Calculated properties

When O on N's site in β-Si3N4 [P63/m] is calculated with hybrid DFT (HSE06) (remark: the host may rearrange around O_N(-1); the host may rearrange around O_N(-3); some electrons of O_N(-3) may be the host's own), the (3-/-) defect level above the top of the valence band is 5.18 eV and the (3-/-) defect level below the bottom of the conduction band is 0.59 eV. We ran hybrid DFT (HSE06) on a hydrogen interstitial in Cs₂UO₂(P₂O₇) [Pmmn] and found that its (0/+) defect level above the top of the valence band is 3.19 eV and its (0/+) defect level below the bottom of the conduction band is 1.17 eV. We ran hybrid DFT (HSE06) on a vacancy on the selenium sublattice in cinnabar-type HgSe (remark: further charges may be stable) and found that its (0/2+) defect level above the top of the valence band is 0.70 eV and its (0/2+) defect level below the bottom of the conduction band is 0.73 eV. When bromine-site sulfur in Hg₂As₃Br [C2/c] is calculated with r²SCAN+rVV10 with HSE06 band edges, the (-/+) defect level above the top of the valence band is 0.59 eV and the (-/+) defect level below the bottom of the conduction band is 0.87 eV. When tin-site zinc complexed with tin-site zinc in cassiterite (SnO₂) is calculated with DFT (r2SCAN) (remark: Zn_Sn–Zn_Sn(-4) may not be converged), the (4-/3-) defect level above the top of the valence band is 1.94 eV. We ran DD-RSH-CAM on Si on Ga's site in Ag2Ga2Te3Se [C2] and found that its (-/+) defect level above the top of the valence band is 1.42 eV and its (-/+) defect level below the bottom of the conduction band is 0.16 eV. We ran PBE0 on In on Hf's site in monoclinic HfO2 [P21/c] and found that its (-/0) defect level above the top of the valence band is 0.95 eV. When interstitial Hf in Hf2(CN2)N2 [P-3m1] is calculated with hybrid DFT (HSE06), the (2-/-) defect level above the top of the valence band is 3.11 eV and the (2-/-) defect level below the bottom of the conduction band is 0.44 eV.